With PBEsol, we obtain for Mo2GaC MAX phase (space group No. 194) a density of states within about 0.4 eV of the Fermi level of 0.580 states/eV per atom.
Calculations on rhombohedral SnSb2S2Te2 (space group No. 166) with r²SCAN (remark: doubtful: the average over energy may be far from the value at the Fermi level itself, and can even change the other way) yield a density of states within about 0.4 eV of the Fermi level of 0.351 states/eV per atom.
With PBE, we obtain for rhombohedral LiAg (space group No. 166) a density of states within about 0.4 eV of the Fermi level of 0.289 states/eV per atom, a Drude plasma energy (mean over directions) of 7.354 eV, a Drude plasma energy (in the basal plane) of 7.372 eV, a Drude plasma energy (along c) of 7.319 eV, a resistivity times mean free path, ρλ (mean over directions) of 10.16 10⁻¹⁶ Ω m² and a resistivity times mean free path, ρλ (in the basal plane) of 10.09 10⁻¹⁶ Ω m².
With PBEsol, we obtain for a neutral Ti-site vacancy (site 2 of 2) in orthorhombic NbTi3O8 (space group No. 65) (calculated in a cell of 24 atoms) a density of states within about 0.4 eV of the Fermi level of 0.360 states/eV per atom.
With PBE, we obtain for monoclinic Mg3Cd4 (space group No. 12) a density of states within about 0.4 eV of the Fermi level of 0.351 states/eV per atom.
With PW91, we obtain for substitutional Ge on the Si site in tetragonal NbSiAs (space group No. 129) (1/8 substitution) a density of states within about 0.4 eV of the Fermi level of 0.239 states/eV per atom.
With PBEsol, we obtain for orthorhombic Ru2NbVO8 (space group No. 71) a density of states within about 0.4 eV of the Fermi level of 0.601 states/eV per atom, a spin polarisation near the Fermi level of 0.72 % and a largest spin moment on one atom of 0.290 μB.
With PBE, we obtain for substitutional La on the Ba site (13-fold site) in tetragonal Ba5Si3 (space group No. 130) (1/20 substitution) a density of states within about 0.4 eV of the Fermi level of 0.636 states/eV per atom.
Calculations on Ag substituting for Li in NaLiHg (space group P-6m2) (1 in 12) with PBEsol yield a density of states within about 0.4 eV of the Fermi level of 0.451 states/eV per atom.
Calculations on substitutional Ga on the Si site in α-tungsten silicide (dopant: Ga, 25%) with r²SCAN yield a density of states within about 0.4 eV of the Fermi level of 0.278 states/eV per atom.
With LDA, we obtain for substitutional W on the Hf site in hexagonal HfZr2N3 (space group No. 187) (dopant: W, 16.7%) a density of states within about 0.4 eV of the Fermi level of 0.278 states/eV per atom.
With r2SCAN+SOC, we obtain for ThCr2Si2-type BaPd2As2 a density of states within about 0.4 eV of the Fermi level of 0.473 states/eV per atom.
Calculations on P substituting for Ge in Pb2CGe (space group P-4m2) (25% P) with PBEsol yield a density of states within about 0.4 eV of the Fermi level of 0.294 states/eV per atom.
With PBE, we obtain for trigonal Ir3Co8Ni3 (space group No. 156) a density of states within about 0.4 eV of the Fermi level of 1.205 states/eV per atom, a spin polarisation near the Fermi level of -37.68 % and a largest spin moment on one atom of 1.820 μB.
With rev-vdW-DF2, we obtain for monoclinic Pt4SSe4Te3 (space group No. 6) a density of states within about 0.4 eV of the Fermi level of 0.506 states/eV per atom.
With LDA, we obtain for a neutral Cl-on-C antisite in GaCCl (space group P-3m1) (24-atom cell) a density of states within about 0.4 eV of the Fermi level of 0.107 states/eV per atom.
Calculations on a neutral Si-site vacancy (site 1 of 4) in monoclinic Ti4PtNi3Si4 (space group No. 6) (calculated in a cell of 24 atoms) with r2SCAN+rVV10 yield a density of states within about 0.4 eV of the Fermi level of 0.617 states/eV per atom.
Calculations on a neutral Cr-site vacancy in orthorhombic CrTiHfN3 (space group No. 44) (calculated in a cell of 30 atoms) with r2SCAN+rVV10 yield a density of states within about 0.4 eV of the Fermi level of 0.287 states/eV per atom, a spin polarisation near the Fermi level of -11.42 %, a net spin moment of the cell of 8.805 μB and a largest spin moment on one atom of 2.330 μB.
Calculations on a neutral Nb interstitial in Ti3NbAl2C2 (space group P3m1) (32-atom cell) with PBEsol yield a density of states within about 0.4 eV of the Fermi level of 0.475 states/eV per atom.
Calculations on monoclinic PdTaNbS6 (space group No. 8) with r2SCAN+D3(BJ) yield a density of states within about 0.4 eV of the Fermi level of 0.109 states/eV per atom.
Calculations on O substituting for N in Hf3ZnN (space group Cmcm) (1 in 6) with AM05 yield a density of states within about 0.4 eV of the Fermi level of 0.598 states/eV per atom.
Calculations on orthorhombic V4Co2Ni2Si3Ge (space group No. 42) with BLYP (remark: doubtful) yield a density of states within about 0.4 eV of the Fermi level of 0.694 states/eV per atom and a spin polarisation near the Fermi level of 58.42 %.
Calculations on tetragonal LaRhAs (space group No. 109) with revTPSS yield a density of states within about 0.4 eV of the Fermi level of 0.590 states/eV per atom.
With WC, we obtain for Hf (space group Cmcm) a density of states within about 0.4 eV of the Fermi level of 0.876 states/eV per atom.